According to HSE06, an interstitial argon atom (Arᵢ) in beta-yttrium fluoride (remark: the guest may have taken a host atom's site; this charge state isn't settled) has a nearest-neighbour Ar–F distance, charge state +1 of 2.58 angstrom.